DFT results

DFT (PBEsol) run on In2Ga3AlAs6 (space group P3m1) finished: V/N = 24.5 A^3/atom
mBJ run on RbTcO4 (space group I4_1/a), pressurized to 3 GPa finished: electron effective mass = 4.03 m₀
PW91 run on ZrSiS (space group P4/nmm), biaxially strained by +1.6% in the (110) plane finished: energy difference ΔE with respect to the unstrained lattice = 7.373 meV/atom, mean in-plane stress σ∥ (positive = tensile) = 4.174 GPa
DFT (r2SCAN) run on Rb5CuSe3 (space group P-62m), +3% biaxial strain in the (11-20) plane, other dimensions held finished: lowest zone-center optical phonon frequency (negative if imaginary) = 24.78 cm⁻¹
DFT (PBEsol) run on Y2ScGaN4 (space group P2/m) finished: mh* (harmonic average over directions) = 0.327 m₀, Voigt–Reuss–Hill shear modulus = 99.66 GPa, isotropic Young's modulus in the Voigt–Reuss–Hill (VRH) scheme = 252.0 GPa, ν_VRH = 0.264, polycrystalline longitudinal sound velocity = 7.300 km/s
Stillinger-Weber (force field) run on Cd6SSe5 (space group Cm) finished: V/N = 27.2 A^3/atom
HSE06@PBE run on Ga8Te2Se3S3 (space group P3m1) finished: computed min. direct gap = 0.728 eV
PET-MAD-S 1.6 (machine-learned potential) run on BiGaN2 (space group P4/mmm) finished: bulk modulus B = 158 GPa
DFT (PBE) run on InGa2AlO6 (space group Cm), uniaxially strained by -2% along [100] finished: a-axis lattice constant = 12.34 angstrom, b-axis lattice constant = 3.146 angstrom, lattice constant c = 6.023 angstrom, crystallographic density Dx = 5.504 g/cc, average nearest-neighbor distance ⟨dNN⟩ = 1.897 angstrom, minimum first-shell coordination distance d_min of Al = 1.894 angstrom
PBE+D3(BJ) run on In3GaSe4 (space group P3m1), +1% biaxial strain in the (0001) plane finished: a-axis lattice constant = 4.006 angstrom, lattice constant c = 16.48 angstrom, crystallographic density Dx = 5.293 g/cc, average nearest-neighbor distance ⟨dNN⟩ = 2.626 angstrom, minimum first-shell coordination distance d_min of Ga = 2.552 angstrom, longest center-to-vertex distance in the Ga coordination polyhedron = 2.629 angstrom
MACE-MPA-0 (machine-learned potential) run on TaOS (space group Cmmm) finished: lowest zone-center optical phonon frequency (negative if imaginary) = 32.62 cm⁻¹
GFN1-xTB (tight binding) run on WMoS4 (space group P-6m2), biaxially strained by +2% in the (0001) plane (remark: doubtful: it relaxed to a cell whose proportions differ from the given one's by over 8%) finished: lowest zone-center optical phonon frequency (negative if imaginary) = 21.85 cm⁻¹
AM05 run on Ti3N2O3 (space group Cmc2_1), biaxially strained by +2.4% in the (001) plane finished: electron effective mass = 1.65 m₀
GW (G0W0 from PBE) run on Hg3S2Te (space group C2), biaxially strained by +1.2% in the (100) plane finished: computed bandgap = 1.19 eV
DFT (PBEsol) run on Co3Fe5 (space group Cmm2), pressurized to 12 GPa finished: magnetization M = 2.01 μB/atom
PET-OMat-S (machine-learned potential) run on NaCuS (space group P4/nmm) (remark: without LO-TO splitting) finished: highest Γ-point phonon frequency = 261 cm⁻¹